Computed values

## TiFePd2 (I4/mmm)
PET-OMat-S (machine-learned potential) results
bulk elastic modulus: 124 GPa

## fcc Ar, +1.6% biaxial strain in the (111) plane
SCAN+rVV10 results
V/N: 33.7 Å³/atom

## Ti₃S₄SeTe (P3m1, No. 156), at 4 GPa
GFN1-xTB (tight binding) results
remark: doubtful: it relaxed to a cell whose proportions differ from the given one's by over 8%
electronic density of states near the Fermi level (within about 0.2 eV): 1.688 states/eV per atom

## LaMn₂Al₅ (I4/mmm, No. 139)
PBEsol+DMFT results
largest long-lived d-shell local moment in the paramagnetic state: 2.834 μ_B
largest instantaneous d-shell moment m_inst: 3.152 μ_B